DFT results

crystal & system & theory & remark & result \\
\hline
bare TiN(100) & reaction Ru(tmm)(CO)3 → Ru(tmm)(CO)2* + CO* (Ru(tmm)(CO)3 = tricarbonyl(trimethylenemethane)ruthenium) at a full inhibitor layer of pinacolborane (bound by HBpin → HBpin*; 2.2 per nm²), 1.78 nm² cell, gas at 10 Pa & transition-state theory on optB88-vdW//r²SCAN+rVV10 & not checked against measurements; from a constrained structure, not a true saddle; with estimated vibrations & k$_{B}$ T² d ln k/dT for the reaction from the adsorbed state at 250 °C 1.17 eV; log10 of the rate constant from the adsorbed state in s⁻¹ at 250 °C 0.0; log10(k$_{rev}$/s⁻¹) at 250 °C 8.0; log10 of the forward turnover frequency in s⁻¹ at 250 °C, neglecting the reverse reaction -9.5 \\
non-crystalline HfO$_{2}$ with 6.7 surface OH groups per square nanometer & reaction C5H7O2* + H2O → Hacac + OH* at a full inhibitor layer of acetylacetone (enol) (bound by Hacac + OH* → C5H7O2* + H2O; 3.3 per nm²), in-plane cell area 1.19 nm², pressure of the gas 10 Pa & transition-state theory on r²SCAN+rVV10 & this method missed its lab check on layers' densities and losses; a lower path may exist; one patch of a glass that a learned potential made; the saddle may be that of another motion & k$_{B}$ T² d ln k/dT for the reaction from the adsorbed state at 250 °C 2.05 eV; lg(A/s⁻¹) for the forward reaction of the adsorbed reactant, T = 250 °C 12.6; log10 of the rate constant from the adsorbed state in s⁻¹ at 250 °C -7.1; log10(k$_{rev}$/s⁻¹) at 250 °C 12.1; log10 of the reaction probability at 250 °C -15.4 \\